Calculated properties

Crystal  Space group  System  Theory  Result
trigonal V2N  #162  osmium substitutional on vanadium  r2SCAN  QTAIM atomic charge q(Os) -0.37 e; magnetic moment on the Os atom 0 μ_B; relaxation volume 2.0 Å³; d_min(Os-N) 1.99 angstrom
TaN  P-6m2  Os migration by the vacancy mechanism, on N's site, paired with a vacancy of N  r2SCAN  QB(Os, TS) from Bader charge analysis -1.56 e; local magnetic moment on Os in the transition state 0 μ_B; relaxation volume ΔV_rel at the transition state 19.8 Å³; d_min(Os-N) at the TS 2.24 angstrom; d_min(Os-Ta) at the TS 2.33 angstrom